formula	symmetry	case	theory	strain along the (0001) plane normal [%]
Al2PAs	R3m	+1.5% biaxial strain in the (0001) plane	PBEsol	-0.803
Mo2S3Se5W2	P3m1, #156	ε_biax = -3% in the (0001) plane	PBE+D3(BJ)	1.144
CoGeTi	P-62m, #189	ε_biax = +1.6% in the (0001) plane	PBEsol	-1.962
A-La2O3	-	ε_biax = -1% in the (0001) plane	PBEsol	1.288
Al2SSe	P-6m2, #187	ε_biax = +2.4% in the (0001) plane	PBE+D3(BJ)	-1.306
W2S3Se	P3m1	-1% biaxial strain in the (0001) plane	PBE+D3(BJ)	0.346
PbSe2Zn	R-3m, #166	ε_biax = -3.6% in the (0001) plane	PBEsol	3.509
Li2NbO6Ta	R3, #146	ε_biax = -2% in the (0001) plane	PBEsol	1.269
InO3Sc	R3c, #161	ε_biax = +2.4% in the (0001) plane	PBEsol	-2.383
CdO2Zn	P3m1, #156	ε_biax = +1% in the (0001) plane	PBE	-0.935
MoNbS8W2	P3m1, #156	ε_biax = -0.5% in the (0001) plane	r²SCAN+D3(BJ)	0.164
RuCo5	P-3m1	-1.2% biaxial strain in the (0001) plane	PBE	0.768
Al2As7Ga2In3	R3m, #160	ε_biax = +0.5% in the (0001) plane	PBEsol	-0.269
Bi2FeO6Sc	R3, #146	ε_biax = +2% in the (0001) plane	PBE	-0.990
B2HgO6Ti	R-3, #148	ε_biax = -0.75% in the (0001) plane	PBEsol	1.083
LaO3Y	P-3m1, #164	ε_biax = +3% in the (0001) plane	PBEsol	-3.704
AsHfI	P3m1, #156	ε_biax = +1% in the (0001) plane	PBE+D3(BJ)	-0.376
C7NbSi6	R3m, #160	ε_biax = -1% in the (0001) plane	r2SCAN	0.284
Mg2SSe3Zn2	P3m1, #156	ε_biax = -1% in the (0001) plane	PBEsol	0.773
AsIn2P	R3m, #160	ε_biax = -1.5% in the (0001) plane	PBEsol	0.934
AlAsGaSb	R3m, #160	ε_biax = -1.5% in the (0001) plane	PBEsol	0.784
AsO6PbSb	P312, #149	ε_biax = -2.4% in the (0001) plane	PBEsol	2.535
2H-Ge	-	ε_biax = +1.5% in the (0001) plane	PBEsol	-0.454
As2Ga5P2Sb	R3m, #160	ε_biax = +1.5% in the (0001) plane	PBE	-0.622